Calculations on ordered AlAs0.5Sb0.5 (space group No. 115) with r2SCAN meta-GGA yield a CBM effective mass of 0.19 m_0.

Calculations on InGaO3 (space group No. 8) ([010] axis strained uniaxially by +2%) with DFT (PBE) yield a CBM effective mass of 0.17 m_0.